crystal; system; method; remark; Zr 3d5/2 binding energy shift relative to the substrate peak [eV]; initial-state Zr 3d5/2 chemical shift referenced to the substrate signal [eV]; screening component of the substrate-referenced zirconium 3d5/2 binding-energy shift [eV]
OH-terminated m-ZrO₂(1̄11) (4.5 bridging OH nm⁻²); "surface Zr atom (bonded to 6 O, and to Cl of the adsorbate; 1.6 Å below the adsorbate-free surface's top heavy atom) beside the adsorbed product of the step O-HfCl3* + H2O → O-HfCl2(OH)* + HCl (earlier: HfCl4 binds at O-H and loses Cl as HCl), at a coverage of 0.75/nm²"; r²SCAN ΔSCF on r²SCAN+rVV10 geometries; "its lab check passed, but had no case like this; the product may have lower forms; less sure for a transition metal in a compound"; -0.17; -0.25; 0.08